Calculated properties

| crystal | space group | functional | result |
|---|---|---|---|
| N3PV | Amm2 | r²SCAN | ε_2 at 0.5 eV excluding the intraband (Drude) term 3.7; ε_2 at 0.75 eV excluding the intraband (Drude) term 2.5; ε_2 at 1 eV excluding the intraband (Drude) term 2.7; ε_2 at 1.25 eV excluding the intraband (Drude) term 2.2; ε_2 at 1.5 eV excluding the intraband (Drude) term 4.3; ε_2 at 2 eV excluding the intraband (Drude) term 5.4 |
| elpasolite AlF6NaRb2 | Fm-3m | r²SCAN | VB1–VB2 splitting 0.00 eV |
| CoFeMg14O16 | P4/mmm | HSE06 | largest magnitude of the magnetisation integrated over one Fe-centred atomic sphere 3.44 μB; largest magnitude of the magnetisation integrated over one Co-centred atomic sphere 2.60 μB |
| C18H14N8 | P21/c | r2SCAN+rVV10 | number of electrons in occupied 2p states per C atom 2.5; DOS-weighted average of E − E_VBM over occupied C 2p states -6.01 eV; number of electrons in occupied 1s states per H atom 0.5; DOS-weighted average of E − E_VBM over occupied H 1s states -7.79 eV; number of electrons in occupied 2p states per N atom 3.7; DOS-weighted average of E − E_VBM over occupied N 2p states -5.65 eV |